- C7H8AuBrN2 (No. 2): r2SCAN+rVV10 Bader partial charge averaged over H sites 0.09 e
- Pb2CuPuS5 (lead copper plutonium sulfide) (No. 36): DFT-r2SCAN Bader partial charge averaged over Pb sites 1.13 e, Bader partial charge averaged over Cu sites 0.61 e, Bader partial charge averaged over Pu sites 1.92 e, Bader partial charge averaged over S sites -0.96 e
- CoPd9Zn2 intermetallic (No. 123): DFT-r2SCAN Bader partial charge averaged over Co sites 0.60 e, Bader partial charge averaged over Pd sites -0.19 e, Bader partial charge averaged over Zn sites 0.57 e